DFT results

α-cristobalite SiO$_{2}$(101) surface with 4.9 single silanol groups per nm², C atom (in CH5O3Si; bonded to 3 H and Si) of the adsorbed product of the step O-SiH2Me* + O3 → O-SiHMe(OOOH)* (earlier: SiH3Me binds at O-H and loses H as H2), adsorption density 0.61 nm⁻² / r2SCAN+rVV10 (remark: the product may have lower forms) / bond length C-H: 1.09 Å / bond length C-Si: 1.84 Å / height above the adsorbate-free surface's top heavy atom: 1.4 Å